Simulation summary

DFT-HSE06 gives O-site F in amorphous In-Zn mixed oxide ([In]:[Zn] = 1:3) (remark: a learned potential made the glass; not checked against measurements; the sites that gave a value needn't be typical) a SD over sites of the energy of incorporation from ½F2 into an existing oxygen vacancy (charge 0 before, +1 after, Fermi level at the conduction band edge) of 0.36 eV and a SD over sites of the energy of incorporation from ½F2 into an existing oxygen vacancy (charge +2 before, +1 after, Fermi level at the conduction band edge) of 0.42 eV.

DD-PBE0 gives F on O's site in amorphous In-Ga-Zn oxide (In:Ga:Zn = 2:1:2) (remark: a learned potential made the glass; not checked against measurements; the sites that gave a value needn't be typical) a SD over sites of the energy of incorporation from ½F2 into an existing oxygen vacancy (charge 0 before, +1 after, Fermi level at the conduction band edge) of 0.41 eV.

DFT-HSE06 predicts that F_O in low-density a-InGaZnO4 (5.53 g/cm³) (remark: a learned potential made the glass; not checked against measurements) has a SD over sites of the energy of incorporation from ½F2 into an existing oxygen vacancy (charge 0 before, +1 after, Fermi level at the conduction band edge) of 0.31 eV and a SD over sites of the energy of incorporation from ½F2 into an existing oxygen vacancy (charge +2 before, +1 after, Fermi level at the conduction band edge) of 0.45 eV.

DD-PBE0 gives O-site N in amorphous In-Zn mixed oxide ([In]:[Zn] = 2:1) (remark: a learned potential made the glass; not checked against measurements, and a related check on crystals missed; the sites that gave a value needn't be typical) a SD over sites of the energy of incorporation from ½N2 into an existing oxygen vacancy (charge 0 before, -1 after, Fermi level at the conduction band edge) of 0.60 eV.

DFT-r2SCAN predicts that the O-site N dopant in amorphous InGaZnO (In/Ga/Zn = 5/1/6) (remark: a learned potential made the glass; not checked against measurements, and a related check on crystals missed) has a SD over sites of the energy of incorporation from ½N2 into an existing oxygen vacancy (charge 0 before, -1 after, Fermi level at the conduction band edge) of 0.30 eV and a SD over sites of the energy of incorporation from ½N2 into an existing oxygen vacancy (charge +2 before, -1 after, Fermi level at the conduction band edge) of 0.48 eV.

HISS predicts that O-site F in amorphous In-Ga mixed oxide ([In]:[Ga] = 2:1) (remark: a learned potential made the glass; not checked against measurements; the sites that gave a value needn't be typical) has a SD over sites of the energy of incorporation from ½F2 into an existing oxygen vacancy (charge 0 before, +1 after, Fermi level at the conduction band edge) of 0.27 eV and a SD over sites of the energy of incorporation from ½F2 into an existing oxygen vacancy (charge +2 before, +1 after, Fermi level at the conduction band edge) of 0.48 eV.

HISS predicts that the O-site F dopant in amorphous InGaZnO (In/Ga/Zn = 1/1/4) (remark: a learned potential made the glass; not checked against measurements; the sites that gave a value needn't be typical) has a SD over sites of the energy of incorporation from ½F2 into an existing oxygen vacancy (charge 0 before, +1 after, Fermi level at the conduction band edge) of 0.32 eV and a SD over sites of the energy of incorporation from ½F2 into an existing oxygen vacancy (charge +2 before, +1 after, Fermi level at the conduction band edge) of 0.26 eV.

HSE06 (relaxed in HSE06) predicts that O-site F in amorphous In-Zn mixed oxide ([In]:[Zn] = 1:1) (remark: a learned potential made the glass; not checked against measurements; the sites that gave a value needn't be typical) has a SD over sites of the energy of incorporation from ½F2 into an existing oxygen vacancy (charge 0 before, +1 after, Fermi level at the conduction band edge) of 0.39 eV.

HISS gives O-site N in amorphous In-Zn mixed oxide ([In]:[Zn] = 1:5) (remark: a learned potential made the glass; not checked against measurements, and a related check on crystals missed; the sites that gave a value needn't be typical) a SD over sites of the energy of incorporation from ½N2 into an existing oxygen vacancy (charge 0 before, -1 after, Fermi level at the conduction band edge) of 0.45 eV and a SD over sites of the energy of incorporation from ½N2 into an existing oxygen vacancy (charge +2 before, -1 after, Fermi level at the conduction band edge) of 0.82 eV.

DD-PBE0 predicts that O-site F in amorphous In-Ga mixed oxide ([In]:[Ga] = 1:5) (remark: a learned potential made the glass; not checked against measurements) has a SD over sites of the energy of incorporation from ½F2 into an existing oxygen vacancy (charge 0 before, +1 after, Fermi level at the conduction band edge) of 0.41 eV and a SD over sites of the energy of incorporation from ½F2 into an existing oxygen vacancy (charge +2 before, +1 after, Fermi level at the conduction band edge) of 0.63 eV.